| Formula | Symmetry | Case | Method | Atomic volume [Å^3/atom] |
|---|---|---|---|---|
| Ca3YTi4O12 | Pm | - | r2SCAN | 11.2 |
| La3Ir0.375Ta0.625O7 | Cmcm | random alloy | r2SCAN | 14.9 |